{"formula": "Pt2SSe3", "sg": "P2/m", "case": "sheet, 2 layers", "xc": "r²SCAN+D3(BJ)", "conduction band minimum below the vacuum level [eV]": 4.7}
{"formula": "hexagonal close-packed Tc", "case": "(0001) surface, 4.4 Å thick", "xc": "PW91", "remark": "doubtful: it includes the strain energy of another functional's geometry", "surface energy [J/m2]": 2.2}
{"formula": "Ga2AlN2P", "sg": "Cm, no. 8", "case": "neutral N vacancy (VN) (site 4 of 4), 24-site supercell, all Δμ = 0 relative to the elemental phases", "xc": "SevenNet-l3i5 (machine-learned potential)", "energy of formation [eV]": 2.0}
{"formula": "ZrOSe", "sg": "P4/nmm, no. 129", "case": "(100) surface, 9.1 Å thick", "xc": "DFT (PBE)", "remark": "doubtful: it includes the strain energy of another functional's geometry", "surface energy [J/m2]": 0.8}
{"formula": "TlCl", "sg": "Fm-3m", "case": "(001) surface, 6.5 Å film", "xc": "DFT (PBEsol)", "remark": "doubtful: it includes the strain energy of another functional's geometry", "surface energy [J/m2]": 0.1}
{"formula": "hexagonal tungsten bronze-type AlF3", "case": "Al-site Pb (PbAl) (site 1 of 2), 1 out of 6", "expt.": "undoped AlF3 (R-3c): band gap 11.0 eV (approximate value)", "xc": "PBEsol+D3(BJ)", "computed maximum gap around the Fermi energy [eV]": 4.854, "computed energy gap between occupied and unoccupied states [eV]": 0.098}
{"formula": "ordered Ga0.5Al0.5N", "sg": "P3m1, no. 156", "case": "(11-20) surface, 4.7 Å thick", "xc": "DFT (PBEsol)", "surface energy [J/m2]": 2.2}
{"formula": "ZnCd2Hg3S3Te3", "sg": "Cm, no. 8", "case": "(010) surface, 6.5 Å thick", "xc": "HSE06 hybrid DFT", "ionization potential (IP) [eV]": 5.9}
{"formula": "TiSnSe4", "sg": "P2/m", "case": "sheet, 2 layers", "xc": "PBE+D3(BJ)", "WF [eV]": 5.7}
{"formula": "WMo5", "sg": "P2/m, no. 10", "case": "(100) surface, 8.1 Å thick", "xc": "DFT-LDA", "computed bandgap [eV]": 0.0}
{"formula": "bcc Fe", "sg": "Im-3m", "case": "(110) surface, 13.8 Å film", "expt.": "work function 5 eV (single crystal, (110) face)", "xc": "DFT (PBEsol)", "WF [eV]": 5.0}
{"formula": "Ni2Ga2S4Br3Cl", "case": "2D sheet", "xc": "DFT-LDA", "D(E) averaged from about 0.4 eV below to about 0.4 eV above E_F [states/eV per atom]": 0.427, "maximum atom-resolved spin moment [μB]": 0.000}
{"formula": "ordered Cd0.5Zn0.5Te", "sg": "P3m1, no. 156", "case": "Cd-site Bi (BiCd), 1 out of 9", "xc": "DFT (PBEsol)", "remark": "doubtful", "energy of substitution [eV]": 1.9}
{"formula": "Nb3MoS3Se2Te3", "sg": "Pm, no. 6", "xc": "rev-vdW-DF2", "computed bandgap [eV]": 0.0}
{"formula": "CdCl2-type CoCl2", "sg": "R-3m, no. 166", "expt.": "ordered moment 3 μB (rhombohedral, for Co, neutron diffraction)", "xc": "vdW-DF-cx", "maximum atom-resolved spin moment [μB]": 2.459}
{"formula": "Ga2AlP2As", "sg": "Cm", "xc": "DFT (PBEsol)", "remark": "without LO-TO splitting", "highest-frequency Γ mode without LO–TO splitting [1/cm]": 430}
{"formula": "TaInS2", "sg": "P-6m2", "case": "(11-20) surface, 5.0 Å film", "xc": "DFT (PBE)", "computed bandgap [eV]": 0.0}
{"formula": "Ti4C3N", "sg": "R-3m, no. 166", "case": "(11-20) surface, 6.1 Å thick", "xc": "DFT (PBE)", "WF [eV]": 3.5}
{"formula": "ordered K0.8Na0.2Cl", "sg": "C2/m, no. 12", "case": "neutral Li interstitial (Li_i), cell size N_atoms = 30", "xc": "DFT (PBEsol)", "max. displacement of host atoms [Å]": 0.408}
{"formula": "Cd2Ag2AsPO8", "sg": "Amm2, no. 38", "xc": "DFT (PBEsol)", "atomic volume [Å3/atom]": 13}
{"formula": "Nb2SC MAX phase", "xc": "PW91", "D(E) averaged from about 0.4 eV below to about 0.4 eV above E_F [states/eV per atom]": 0.439}
{"formula": "ZrN", "sg": "P6_3/mmc, no. 194", "xc": "DFT (PBE)", "length of lattice vector a [Å]": 3.199, "unit-cell parameter c [Å]": 5.693}
{"formula": "LaYO3", "sg": "Cm, no. 8", "case": "with +4.5% equibiaxial strain applied parallel to (10-10)", "xc": "HSE06@PBE", "computed maximum gap around the Fermi energy [eV]": 5.795, "computed energy gap between occupied and unoccupied states [eV]": 5.795}
{"formula": "antifluorite Na2Te", "case": "(110) surface, 10.4 Å thick", "xc": "DFT (PBE)", "conduction band minimum below the vacuum level [eV]": 2.6}